Simulation summary

formula	symmetry	system	method	remark	result	experiment
Rh2Al3	P-3m1	-	PBEsol	-	density of states within about 0.2 eV of the Fermi energy 0.569 states/eV per atom; VRH shear modulus G 57.76 GPa; Hill Young's modulus EH 154.7 GPa; C11 243.7 GPa; C12 116.7 GPa; C13 108.6 GPa	-
La2Ni3Pd4	Fmmm	-	HSE06	-	density of states within about 0.2 eV of the Fermi energy 0.333 states/eV per atom	-
YPd2Zn3	P6/mmm	using the YPd2Al3 cell parameters	HSE06	-	density of states within about 0.2 eV of the Fermi energy 0.468 states/eV per atom	-
TiN	P-6m2	on the lattice of MoN	PBEsol	-	density of states within about 0.2 eV of the Fermi energy 0.615 states/eV per atom; average Fermi velocity 2.801 10⁵ m/s; spin polarization near EF 34.91 %; VRH shear modulus G 151.8 GPa; Hill Young's modulus EH 372.5 GPa; C11 494.8 GPa	unstrained TiN (Fm-3m): shear modulus 173 GPa (Brillouin scattering), Young's modulus 340 GPa
ZrTiPd2	P4/mmm	-	r2SCAN	-	density of states within about 0.2 eV of the Fermi energy 0.814 states/eV per atom; average Fermi velocity 4.105 10⁵ m/s	-
AgZn5	P-62m	-	WC	-	density of states within about 0.2 eV of the Fermi energy 0.163 states/eV per atom	-
Rh5Cu2	Immm	+2.4% strain along [001], no Poisson relaxation	r²SCAN+D3(BJ)-ATM	doubtful: the average over energy may be far from the value at the Fermi level itself, and can even change the other way	density of states within about 0.2 eV of the Fermi energy 1.284 states/eV per atom	-
VWTa2C4	R-3m	-	r2SCAN	-	density of states within about 0.2 eV of the Fermi energy 0.347 states/eV per atom	-